crystal & symmetry & case & method & remark & mean density of states in a window of roughly ±0.2 eV centred on E$_F$ [states/eV per atom] \\
\hline
Zr$_2$O(001) surface & P4$_2$/mnm & 8.1 Å thick layer & HSE12s & - & 0.731 \\
Mo$_5$Pt$_4$(110) surface & I4/mmm & 5.9 Å thick layer & HSE06 & - & 0.600 \\
Zr$_3$NbGa$_2$C$_2$(11$\bar{2}$0) surface & P3m1 & 6.5 Å thick layer & r2SCAN & - & 0.587 \\
Sr$_2$LaRh(11$\bar{2}$0) surface & R3m & 4.1 Å thick layer & r²SCAN+SOC & doubtful: the cells may differ in a second way, such as a distortion that only some of them made, so their differences needn't come from the stated change & 1.227 \\